At the PET-OMAD-S (machine-learned potential) level, HfSc<sub>3</sub>Zn<sub>2</sub>Al<sub>6</sub> (R3m) shows a bulk modulus K of 92 GPa.
At the WC level, a neutral Sn vacancy in Sn2Ge3SiN8 (Imm2) (28-atom cell, from the pure elements) (remark: doubtful: it includes the strain energy of another functional's geometry) shows a ΔE<sub>f</sub> of 5.93 eV.
According to r2SCAN, the I<sub>Se</sub> defect in Ni<sub>5</sub>InSe (P4/mmm) (1 out of 4) has a cell parameter a of 3.727 Å, a lattice parameter c of 6.714 Å, an average of the 8 shortest interatomic distances from the doping site of 2.482 Å and a relative change in volume per atom of 2.626 %.
At the r2SCAN level, the NiFe (001) surface (I4<sub>1</sub>/amd) (d<sub>slab</sub> = 12.4 Å) (remark: doubtful) shows a DOS within ~0.2 eV of E<sub>F</sub> of 0.786 states/eV per atom and a degree of spin polarisation around E<sub>F</sub> of -48.56 %.
At the HSEsol level, Cu<sub>2</sub>ZnCdGa<sub>2</sub>S<sub>6</sub> (P1) shows a bulk modulus K of 81 GPa.
At the r²SCAN+rVV10 level, ScHfCoZn (P4mm) shows a DOS within ~0.2 eV of E<sub>F</sub> of 0.559 states/eV per atom, an average Fermi velocity of 3.507 10⁵ m/s, a degree of spin polarisation around E<sub>F</sub> of 14.89 % and a largest local magnetic moment (spin contribution) of 1.441 Bohr magnetons.
According to HSE06, a neutral Ge vacancy (next to 6 Nb and 3 Pd) in NbPdGe (P-62m) (27-atom cell) has a DOS within ~0.4 eV of E<sub>F</sub> of 0.477 states/eV per atom.
According to AM05, the neutral V<sub>Cl</sub> defect (site 2 of 2) in γ-CsPbCl<sub>3</sub> (40-atom host supercell, chemical potentials taken from the elemental phases) (remark: doubtful: it includes the strain energy of another functional's geometry) has a ΔE<sub>f</sub> of 3.11 eV.